Calculated properties

When Sr₃Ga₃TaSi₂O₁₄ [P321, no. 150] is calculated with DFT-r2SCAN, the density is 5.11 g/cm³, the energy above competing phases is -19 meV/atom and the cohesive energy is 6.01 eV/atom. When it is measured, the density is 5.12 g/cm³ (langasite type, single crystal, 298 K).
When La2CdO [Cmcm] is calculated with DFT-r2SCAN, the density is 7.08 g/cm³, the energy above competing phases is 83 meV/atom and the cohesive energy is 4.59 eV/atom.
When BaSn2Bi [Cm] is calculated with r2SCAN+rVV10, the density is 7.47 g/cm³, the energy above competing phases is 33 meV/atom, the cohesive energy is 3.47 eV/atom and the states at Fermi level is 0.45 per eV per atom.
When NaZnSb [P4/nmm, no. 129] is calculated with DFT-r2SCAN, the density is 4.80 g/cm³, the energy above competing phases is 9 meV/atom, the cohesive energy is 2.11 eV/atom and the states at Fermi level is 0.08 per eV per atom.
When Hf2AlN MAX phase [P63/mmc] is calculated with DFT-HSE06, the density is 10.55 g/cm³ and the energy above competing phases is 15 meV/atom.
We ran DFT-r2SCAN on PtS [P4₂/mmc, no. 131] and found that its density is 10.10 g/cm³, its energy above competing phases is -124 meV/atom and its cohesive energy is 4.86 eV/atom. As measured, it has a density of 10.254 g/cm³ (cooperite, X-ray) and a cohesive energy of 4.83 eV per atom.
When PrAg₃Se₃ [P-31m, no. 162] is calculated with DFT-HSE06, the density is 6.64 g/cm³ and the energy above competing phases is -3 meV/atom.
We ran DFT-r2SCAN on MgRh₃O₆ [P2/m, no. 10] and found that its density is 6.54 g/cm³, its energy above competing phases is 73 meV/atom, its cohesive energy is 4.77 eV/atom and its states at Fermi level is 0.38 per eV per atom.
When Sc₃ZrO [R3m, no. 160] is calculated with DFT-r2SCAN, the density is 4.26 g/cm³, the energy above competing phases is 48 meV/atom, the cohesive energy is 5.36 eV/atom and the states at Fermi level is 0.71 per eV per atom.
We ran r2SCAN+rVV10 on NiInSb [F-43m, no. 216] and found that its density is 8.26 g/cm³, its energy above competing phases is 48 meV/atom, its cohesive energy is 3.64 eV/atom and its states at Fermi level is 0.34 per eV per atom.
When Bi2MgMnO6 [P21/c] is calculated with r2SCAN+U, the density is 8.44 g/cm³ and the energy above competing phases is 18 meV/atom.
When ZnF2 [Pbcn] is calculated with DFT-r2SCAN, the density is 5.05 g/cm³, the energy above competing phases is -2556 meV/atom and the cohesive energy is 3.66 eV/atom. As measured, ZnF2 (P42/mnm) has a cohesive energy of 3.63 eV per atom (heats of formation). As measured, ZnF2 (tetragonal, P42/mnm) has a density of 4.9 g/cm³.
When Y₄AuTe₃ [Cmmm, no. 65] is calculated with r2SCAN+rVV10, the density is 6.82 g/cm³, the energy above competing phases is 31 meV/atom, the cohesive energy is 5.00 eV/atom and the states at Fermi level is 0.62 per eV per atom.
When Tb₂MgTiO₆ [P2₁/c, no. 14] is calculated with r2SCANh, the density is 7.17 g/cm³ and the energy above competing phases is -8 meV/atom.
When V₆Mo₅Fe [Immm, no. 71] is calculated with DFT-r2SCAN, the density is 8.33 g/cm³, the energy above competing phases is 25 meV/atom, the cohesive energy is 5.17 eV/atom and the states at Fermi level is 0.60 per eV per atom.
When Cs₂SnTe₂Se [C2/m, no. 12] is calculated with r2SCAN+rVV10, the density is 4.50 g/cm³, the energy above competing phases is 4 meV/atom and the cohesive energy is 3.08 eV/atom.